First-principles data

copper antimony disulfide (001) (Pnma) covered by gallium phosphide (100) (F-43m)
functional: r2SCAN+rVV10
work per unit area to separate the interface into two free surfaces: 0.659 J m-2
shortest distance across the interface: 2.31 Å
interfacial dipole energy: 0.367 eV

GaAs1−xSbx (x = 0.875)/InxGa1−xAs (x = 0.9375) on InAs(001)
functional: HSE06 + spin-orbit coupling
conduction band offset (In0.9375Ga0.0625As relative to GaAs0.125Sb0.875): -0.736 eV
valence band offset (GaAs0.125Sb0.875 relative to In0.9375Ga0.0625As): 0.526 eV
calculated bandgap of GaAs0.125Sb0.875: 0.487 eV
calculated bandgap of In0.9375Ga0.0625As: 0.277 eV

aluminum arsenide (110) (F-43m) covered by AgIn5Se8(001) (P-42m)
functional: r2SCAN+rVV10
work per unit area to separate the interface into two free surfaces: 0.279 J m-2
shortest distance across the interface: 2.62 Å
interfacial dipole energy: 0.555 eV

P63/mmc Ti2AlN(0001) on Fm-3m CoSi2(111)
functional: r2SCAN+rVV10
work per unit area to separate the interface into two free surfaces: 4.76 J m-2
shortest distance across the interface: 2.39 Å
work function difference (Ti2AlN minus CoSi2): -0.245 eV

titanium dioxide (101) (I41/amd)/argon(110) (Fm-3m) heterointerface
functional: r2SCAN+rVV10 with HSE06 band edges
valence band offset (TiO2 relative to Ar): 2.72 eV
conduction band offset (TiO2 relative to Ar): -4.10 eV

InxAl1−xP (x = 0.6875)/InxAl1−xAs (x = 0.4375) on In0.4375Al0.5625As(001)
functional: HSE06 + spin-orbit coupling
conduction band offset (In0.4375Al0.5625As relative to In0.6875Al0.3125P): -0.0961 eV
valence band offset (In0.6875Al0.3125P relative to In0.4375Al0.5625As): -0.225 eV
calculated bandgap of In0.6875Al0.3125P: 1.91 eV
calculated bandgap of In0.4375Al0.5625As: 1.59 eV

RbYS2(10-14) (R-3m) covered by indium(101) (I4/mmm)
functional: r2SCAN+rVV10
remark: this method failed a lab check: work of separation
work per unit area to separate the interface into two free surfaces: 0.523 J m-2

Sr0.5Ca0.5SnO3/Sr0.5Pb0.5ZrO3 on NdScO3(001)
functional: a dielectric-dependent hybrid + spin-orbit coupling
valence band offset (Sr0.5Ca0.5SnO3 relative to Sr0.5Pb0.5ZrO3): -1.64 eV
calculated bandgap of Sr0.5Ca0.5SnO3: 4.56 eV
calculated bandgap of Sr0.5Pb0.5ZrO3: 4.09 eV